Q: What does DFT (LDA) give for the (110) face of Ru₂ScTa [Fm3̄m] (4.4 Å thick film) (remark: doubtful: it includes the strain energy of another functional's geometry)?
A: The surface formation energy is 2.56 J/m2.

Task: estimate the DFT-PBE result for a tin substitutional on indium in Al₃In [R3̄m] (-1.5% equibiaxial strain parallel to (111), Sn doping level 25%).
Answer: a-axis lattice constant 5.923 Å

Q: What does DFT-PBEsol give for Te substituting for S in Co3S4 [Fd-3m] (12.5% Te)?
A: The N(E) within ~0.4 eV of EF is 0.574 states/eV per atom.

Task: estimate the DFT-PBEsol result for the (010) face of GePt₂Si [Pmc2₁] (12.1 Å thick film).
Answer: work function φ 4.74 eV

Task: estimate the DFT-PBEsol result for In5AlAs2P4 [Pmm2].
Answer: modulus of rigidity (Hill average) 32.44 GPa, E_VRH 83.57 GPa, maximum zone-centre phonon frequency ω_max of the modelled cell 408.6 cm⁻¹, formation energy referenced to the Pmm2 phases of In₅AlP₆ and In₅AlAs₆ 2.153 meV/atom, Poisson's ratio from the Hill-averaged bulk and shear moduli 0.288 and theoretical Vickers hardness (Hv, empirical model) 4.898 GPa

Q: What does DFT-PBEsol give for the (110) face of GeRu₂Si [P4/mmm] (8.3 Å thick film)?
A: The work function φ is 4.90 eV.

Task: estimate the DFT-PBE result for Al₅As₂In₃P₆ [C2].
Answer: mean clamped-ion dielectric constant 9.557

Task: estimate the PBE+D3(BJ) result for the (112̄0) face of Al₄GaP₅ [R3m] (7.8 Å thick film).
Answer: CBM depth below vacuum 4.36 eV

Task: estimate the DFT (r2SCAN) result for the (110) face of NiRu [P4/mmm] (10.9 Å thick film).
Answer: avg. NN distance rNN 2.515 Å, height difference between the highest and lowest nuclei in the film 8.991 Å and shortest interatomic distance 2.479 Å

Task: estimate the DFT-PBEsol result for MoSi₄W [Cmmm].
Answer: N(E) within ~0.2 eV of EF 0.085 states/eV per atom, modulus of rigidity (Hill average) 195.3 GPa, E_VRH 455.2 GPa, Poisson's ratio from the Hill-averaged bulk and shear moduli 0.165, speed of sound (longitudinal, polycrystalline) 7.735 km s⁻¹ and speed of sound (shear waves, polycrystal) 4.899 km s⁻¹

Q: What does PBE+D3(BJ) give for a 2D sheet of 4H-gallium monoselenide (3L)?
A: The CBM depth below vacuum is 4.05 eV.
In experiments on GaSe (phase not stated), the electron affinity is 3.35 eV.

Task: estimate the DFT-PBE result for a cerium substitutional on lanthanum (7-fold site) in orthorhombic lanthanum dititanate [Cmc2₁] (1 of 8 replaced).
Answer: a-axis lattice constant 3.907 Å, lattice parameter b 25.87 Å, unit-cell parameter c 5.609 Å, average bond length at the dopant site (7 nearest neighbors) 2.456 Å and change in cell volume per atom -0.964 %